host Zn-O bond close to the interface of an amorphous SiO2 film on amorphous InGaZnO4, 0.6 Å into the amorphous SiO2 from interface 1, total charge 0, reaction: Zn-O + H2O → Zn-OH + H-O by hybrid DFT (HSE06) (remark: one path at one site in one model; the bonds that change differ from those named; not checked against measurements) => formation energy of the initial state from the neutral site and gas-phase H2O -0.16 eV, energy of the transition state with respect to the neutral site plus free H2O 1.96 eV, final-state energy relative to the isolated neutral site and gas-phase H2O 1.68 eV
host Zn-O bond close to the interface of an amorphous HfO2 film on amorphous InGa3Zn2O8, 0.3 Å into the amorphous HfO2 from interface 1, total charge 0, reaction: Zn-O + H2O → Zn-OH + H-O by hybrid DFT (HSE06) (remark: one path at one site in one model; an end point may not be fully relaxed; not checked against measurements) => formation energy of the initial state from the neutral site and gas-phase H2O 0.05 eV, energy of the transition state with respect to the neutral site plus free H2O 1.18 eV